Simulation summary

crystal & symmetry & method & result \\
\hline
Na2O6PuTl & P21/c & r2SCAN & electron density of states mass 2.5 m_e; effective density of conduction states at 300 K 9.8e+19 per cm³; distance to the next conduction band of its spin 0.01 eV; hole mass 2.7 m_e; hole density of states mass 3.0 m_e; effective density of valence states at 300 K 1.3e+20 per cm³ \\
CuMnRbTe2 & I-4m2 & r2SCAN+rVV10 & electron density of states mass 1.8 m_e; effective density of conduction states at 300 K 6.3e+19 per cm³; distance to the next conduction band of its spin 0.04 eV; hole mass 0.70 m_e; hole density of states mass 1.8 m_e; effective density of valence states at 300 K 6.2e+19 per cm³ \\
AmFI & P4/nmm & r2SCAN+rVV10 & electron density of states mass 0.80 m_e; effective density of conduction states at 300 K 1.8e+19 per cm³; distance to the next conduction band of its spin 0.05 eV; hole mass 46 m_e; hole density of states mass 46 m_e; effective density of valence states at 300 K 7.8e+21 per cm³ \\
Ba2S5W & I4mm & r2SCAN+rVV10 & electron density of states mass 1.0 m_e; effective density of conduction states at 300 K 2.6e+19 per cm³; distance to the next conduction band 1.28 eV; hole mass 0.83 m_e; hole density of states mass 0.98 m_e; effective density of valence states at 300 K 2.4e+19 per cm³ \\
Rb2NaPuOF5 & I4mm & r2SCAN & electron density of states mass 20 m_e; effective density of conduction states at 300 K 2.2e+21 per cm³; distance to the next conduction band of its spin 0.20 eV; distance to the conduction bottom of the other spin 1.27 eV; hole density of states mass 29 m_e; effective density of valence states at 300 K 3.8e+21 per cm³ \\
Br2Dy2Ge & P-3m1 & r2SCAN+rVV10 & electron density of states mass 1.0 m_e; effective density of conduction states at 300 K 2.6e+19 per cm³; distance to the next conduction band 2.51 eV; hole mass 1.0 m_e; hole density of states mass 2.3 m_e; effective density of valence states at 300 K 8.9e+19 per cm³ \\
manganese(II) iodate & P21 & r2SCAN & electron density of states mass 2.5 m_e; effective density of conduction states at 300 K 1e+20 per cm³; distance to the next conduction band of its spin 0.18 eV; hole mass 4.4 m_e; hole density of states mass 8.0 m_e; effective density of valence states at 300 K 5.6e+20 per cm³ \\
Mg3MnO4 & Pmmm & r2SCAN+U & electron density of states mass 0.36 m_e; effective density of conduction states at 300 K 5.3e+18 per cm³; distance to the next conduction band of its spin 1.36 eV; hole mass 2.4 m_e; hole density of states mass 6.6 m_e; effective density of valence states at 300 K 4.3e+20 per cm³ \\
AsO5P & P212121 & r2SCAN & electron density of states mass 0.52 m_e; effective density of conduction states at 300 K 9.5e+18 per cm³; distance to the next conduction band 1.49 eV; hole mass 6.8 m_e; hole density of states mass 11 m_e; effective density of valence states at 300 K 9.8e+20 per cm³ \\
EuKO6Se2 & C2/c & r2SCAN & electron density of states mass 18 m_e; effective density of conduction states at 300 K 2e+21 per cm³; distance to the next conduction band of its spin 0.00 eV; distance to the conduction bottom of the other spin 3.84 eV; hole mass 5.7 m_e; hole density of states mass 6.2 m_e \\
As2Cs4MnS8 & P-1 & r2SCAN+rVV10 & electron density of states mass 2.7 m_e; effective density of conduction states at 300 K 1.1e+20 per cm³; distance to the next conduction band of its spin 0.04 eV; hole density of states mass 15 m_e; effective density of valence states at 300 K 1.4e+21 per cm³; distance to the next valence band of its spin 0.00 eV \\
C6H8N6 & C2/c & r2SCAN+rVV10 & electron density of states mass 6.2 m_e; effective density of conduction states at 300 K 3.8e+20 per cm³; distance to the next conduction band 0.00 eV; hole mass 3.1 m_e; hole density of states mass 6.0 m_e; effective density of valence states at 300 K 3.6e+20 per cm³ \\
CeCl8Li2Sr & P2/m & r2SCAN+rVV10 & electron density of states mass 37 m_e; effective density of conduction states at 300 K 5.6e+21 per cm³; distance to the next conduction band 0.09 eV; hole mass 14 m_e; hole density of states mass 15 m_e; effective density of valence states at 300 K 1.5e+21 per cm³ \\
TlCo2CrCl8 & R-3 & r2SCAN+U+rVV10 & electron density of states mass 4.4 m_e; effective density of conduction states at 300 K 2.3e+20 per cm³; distance to the next conduction band of its spin 0.04 eV; distance to the conduction bottom of the other spin 1.29 eV; hole mass 6.9 m_e; hole density of states mass 11 m_e \\
manganese(III) hydrogen pyrophosphate & P21/c & r2SCAN+U & electron density of states mass 23 m_e; effective density of conduction states at 300 K 2.7e+21 per cm³; distance to the next conduction band of its spin 0.00 eV; hole mass 34 m_e; hole density of states mass 15 m_e; effective density of valence states at 300 K 1.4e+21 per cm³ \\
AsCl6Cs2Na & Fm-3m & r2SCAN+rVV10 & electron density of states mass 1.5 m_e; effective density of conduction states at 300 K 4.6e+19 per cm³; distance to the next conduction band 0.86 eV; hole mass 2.7 m_e; hole density of states mass 8.7 m_e; effective density of valence states at 300 K 6.5e+20 per cm³ \\
HoSc2Te6Tl3 & C2/m & r2SCAN+rVV10 & electron density of states mass 3.9 m_e; effective density of conduction states at 300 K 1.9e+20 per cm³; distance to the next conduction band 0.04 eV; hole mass 0.20 m_e; hole density of states mass 0.21 m_e; effective density of valence states at 300 K 2.4e+18 per cm³ \\
Mn2O8Sr3 & R-3m & r2SCAN+U & electron density of states mass 9.0 m_e; effective density of conduction states at 300 K 6.8e+20 per cm³; distance to the next conduction band of its spin 0.00 eV; hole mass 8.8 m_e; hole density of states mass 10 m_e; effective density of valence states at 300 K 8.3e+20 per cm³ \\
K2Mg(H2P2O7)2·2H2O & P-1 & r2SCAN & electron density of states mass 0.53 m_e; effective density of conduction states at 300 K 9.7e+18 per cm³; distance to the next conduction band 2.27 eV; hole mass 26 m_e; hole density of states mass 20 m_e; effective density of valence states at 300 K 2.2e+21 per cm³ \\
Li3NpS6Y2 & C2/m & r2SCAN & electron density of states mass 1.2 m_e; effective density of conduction states at 300 K 3.4e+19 per cm³; distance to the next conduction band of its spin 0.44 eV; hole mass 6.1 m_e; hole density of states mass 7.9 m_e; effective density of valence states at 300 K 5.6e+20 per cm³ \\
RhPS4 & P-1 & r2SCAN+rVV10 & electron density of states mass 2.3 m_e; effective density of conduction states at 300 K 8.9e+19 per cm³; distance to the next conduction band 0.09 eV; hole mass 1.6 m_e; hole density of states mass 4.3 m_e; effective density of valence states at 300 K 2.2e+20 per cm³ \\
Ba2GdO6Pa & Fm-3m & r2SCAN & electron density of states mass 41 m_e; effective density of conduction states at 300 K 6.6e+21 per cm³; distance to the next conduction band of its spin 0.46 eV; distance to the conduction bottom of the other spin 0.00 eV; hole mass 0.95 m_e; hole density of states mass 4.1 m_e \\
V2FeRuAs2 & Pm & r2SCAN & electron density of states mass 0.99 m_e; effective density of conduction states at 300 K 2.5e+19 per cm³; distance to the next conduction band 0.00 eV; hole mass 1.1 m_e; hole density of states mass 1.5 m_e; effective density of valence states at 300 K 4.4e+19 per cm³ \\
NaSr2BiS4 & Imma & r2SCAN+rVV10 & electron density of states mass 0.87 m_e; effective density of conduction states at 300 K 2e+19 per cm³; distance to the next conduction band 0.79 eV; hole mass 1.3 m_e; hole density of states mass 2.4 m_e; effective density of valence states at 300 K 9.6e+19 per cm³ \\
BaCmCl5 & C2/c & r2SCAN+rVV10 & electron density of states mass 17 m_e; effective density of conduction states at 300 K 1.8e+21 per cm³; distance to the next conduction band of its spin 0.00 eV; distance to the conduction bottom of the other spin 0.77 eV; hole mass 1.6 m_e; hole density of states mass 1.1 m_e \\
germanium(IV) sulfide & P42/nmc & r2SCAN+rVV10 & electron density of states mass 0.25 m_e; effective density of conduction states at 300 K 3.1e+18 per cm³; distance to the next conduction band 0.57 eV; hole mass 1.1 m_e; hole density of states mass 6.5 m_e; effective density of valence states at 300 K 4.1e+20 per cm³ \\
CrHf2S6Tl2 & C2/m & r2SCAN & electron density of states mass 1.9 m_e; effective density of conduction states at 300 K 6.4e+19 per cm³; distance to the next conduction band of its spin 0.12 eV; hole mass 1.9 m_e; hole density of states mass 3.4 m_e; effective density of valence states at 300 K 1.6e+20 per cm³ \\
NaO3RbRu & C2/c & r2SCAN & electron density of states mass 8.1 m_e; effective density of conduction states at 300 K 5.8e+20 per cm³; distance to the next conduction band 0.02 eV; hole mass 3.7 m_e; hole density of states mass 4.1 m_e; effective density of valence states at 300 K 2.1e+20 per cm³ \\
Ac3K3S8U & R-3m & r2SCAN+rVV10 & electron density of states mass 11 m_e; effective density of conduction states at 300 K 8.6e+20 per cm³; distance to the next conduction band of its spin 0.11 eV; hole mass 28 m_e; hole density of states mass 11 m_e; effective density of valence states at 300 K 8.7e+20 per cm³ \\
Br3In2Tl & P21/m & r2SCAN+rVV10 & electron density of states mass 0.52 m_e; effective density of conduction states at 300 K 9.4e+18 per cm³; distance to the next conduction band 0.00 eV; hole mass 0.85 m_e; hole density of states mass 1.7 m_e; effective density of valence states at 300 K 5.7e+19 per cm³ \\
chalcopyrite As2BeSn & I-42d & r2SCAN & electron density of states mass 0.65 m_e; effective density of conduction states at 300 K 1.3e+19 per cm³; distance to the next conduction band 0.05 eV; hole mass 0.32 m_e; hole density of states mass 0.77 m_e; effective density of valence states at 300 K 1.7e+19 per cm³ \\
cesium aluminum tungstate & P-3m1 & r2SCAN & electron density of states mass 8.6 m_e; effective density of conduction states at 300 K 6.3e+20 per cm³; distance to the next conduction band 0.00 eV; hole mass 3.5 m_e; hole density of states mass 6.3 m_e; effective density of valence states at 300 K 4e+20 per cm³ \\